Calculations on Cd2HgS3 (space group I-4m2) (+2% biaxial strain in the (001) plane) with r2SCAN meta-GGA yield an energy relative to the unstrained cell of 2.527 meV/atom and a mean in-plane stress, positive in tension of 0.819 GPa.
With MACE-MPA-0+D3(BJ) (machine-learned potential), we obtain for Sc3GaAlN5 (space group I4mm) (+1.5% biaxial strain in the (001) plane) a volume of 10.7 Å³/atom.
With r2SCAN meta-GGA, we obtain for MgCo₆Ga₆ (space group P6/mmm, hexagonal) a density of states within about 0.4 eV of the Fermi level of 0.527 states/eV per atom, a spin polarisation near the Fermi level of -46.65 % and a largest spin moment on one atom of 1.641 μB.
Calculations on Mo₂S₃Se (space group P3m1, trigonal) ([0001] axis strained by -3%, remaining dimensions unchanged) with PBE+D2 yield a hole mass (harmonic mean over directions) of 0.641 m_e.
With DFT (PBE), we obtain for KLiTa2O6 (space group R32) a theoretical smallest direct gap of 2.393 eV.
Calculations on BaLiTeF (space group P4/nmm, tetragonal) (biaxial ε∥ = -2.4%, (110) plane) with PW91 yield a theoretical smallest direct gap of 2.636 eV.
With DFT-LDA, we obtain for Mn₂FePd₃ (space group Cmmm, orthorhombic) (+5.4% shear deformation between [100] and [001]) a mean distance to the nearest neighbour of 2.555 Å and a shortest distance from Fe to its first shell of neighbours of 2.555 Å.
With DFT (PBEsol), we obtain for RuCuAl2 (space group Cmmm) a volume of 13.0 Å³/atom.